Calculated properties

Compound, Symmetry, experiment, Theory, E_form [eV atom⁻¹]
akimotoite (MgSiO₃), "R3̄, no. 148", "formation enthalpy -1490 kJ/mol (ilmenite, 298 K)", vdW-DF3-opt2, -2.9